Computed values

[r2SCAN+rVV10] borophosphosilicate glass with three B and two P to 14 Si (modelled as Si28B6P4O75), reaction P-O + H2S → P-SH + H-O of one molecule with one P-O bond, at one 1.56 Å bond picked as typical, with the attacked P bonded to 4 O, and the leaving O to 1 P and 1 Si at an angle of 134° to the bond, before the molecule comes (remark: the glass is a bond-switching model): net Bader charge of the phosphorus atom under attack = 3.76 e, Bader effective charge of the departing O atom = -1.60 e